Computed values

SrAu2Bi2 [I4/mmm] | r²SCAN+rVV10 | N_4d(EF) of Sr in states/(eV·Sr atom): 0.23 | N_5d(EF) of Au in states/(eV·Au atom): 0.090 | N_6s(EF) of Bi in states/(eV·Bi atom): 0.053 | N_6p(EF) of Bi in states/(eV·Bi atom): 0.56
Ni2SrAsP [I4mm] | r2SCAN | formation energy per atom: -0.8 eV atom⁻¹
V4C3As [P6_3/mmc] | r2SCAN | shear modulus: 162 GPa | Young's modulus of elasticity: 401 GPa | Poisson's ratio ν: 0.24 | ρ_calc: 6.35 g/cm³ | K: 257 GPa | universal anisotropic index: 0.08
TiSc2Na2Se6 [C2/m] | r2SCAN | mean atomic volume: 24 Å³/atom